| Compound | Symmetry | Case | Method | Remark | Result |
|---|---|---|---|---|---|
| LiRuGa2 | Fm-3m | - | PBEsol + Boltzmann transport | the same calculation in r2SCAN missed its lab check | resistivity due to electron-phonon scattering at 295 K 18.6 μΩ cm; resistivity due to electron-phonon scattering at 373 K 23.7 μΩ cm; resistivity due to electron-phonon scattering at 673 K 43.5 μΩ cm |
| (0001)-oriented α-Al2O3 with a hydroxylated surface, 15.3 bridge-bonded OH per nm² | - | reaction O-SiMe3* + ZnEt2 → O-ZnEt* + SiMe3Et (inhibitor's displacement; following O-H* + SiMe3(NMe2) → O-SiMe3* + HNMe2; the grafted Si is bonded to one O of the surface), 1.37 nm² cell | rev-vdW-DF2//r²SCAN+rVV10 | not checked against measurements; a lower path may exist | E_a (relative to the adsorbed state) 3.38 eV; apparent activation energy (TS relative to the separated reactants) 2.79 eV; reverse barrier from the adsorbed products 3.29 eV; maximum uphill energy along the full pathway through desorption, from any state to any later one 3.38 eV |
| a-HfO2 functionalized with OH at 6.7 groups/nm² | - | surface Hf atom (bonded to 6 O and H; 3.3 Å below the adsorbate-free surface's top heavy atom) beside intact adsorbed SiH3(NiPr2), coverage 0.84 per nm² | HSE06 ΔSCF on r²SCAN+rVV10 geometries | its lab check passed, but had no case like this; one small patch, and a learned potential made the glass; its calibration, in a metal, may not carry over; less sure for a transition metal in a compound | binding energy E_b of the hafnium 4f7/2 level with respect to the vacuum level of the surface without adsorbates (calibrated to one measured line) 20.73 eV |
| Y2O3(s) | Ia-3 | etch reaction 1/2 Y2O3(s) + 3 HCl(g) + 2 CO(g) → YCl3(CO)2(g) + 1.5 H2O(g) | rev-vdW-DF2//r²SCAN+rVV10 | only r2SCAN+rVV10 has a lab check's verdict | overall reaction energy per atom removed -0.02 eV |